4H-carborundum in P6_3mc, Ca_{Si} center, 4H polytype, quasi-cubic (k) Si site, charge -2, no free-carrier scattering, 1e20 defects/cm³ by PBEsol (partly with r2SCAN force constants) + T-matrix and Boltzmann transport (remark: the same calculation in r2SCAN missed its lab check on dopants that give free carriers; the defect's scattering is probably a little low; from a small supercell, whose images affect the defect strongly) => 300 K lattice thermal conductivity k_⊥c 181 W/(m K), c-axis lattice thermal conductivity κ_L at 300 K 157 W/(m K)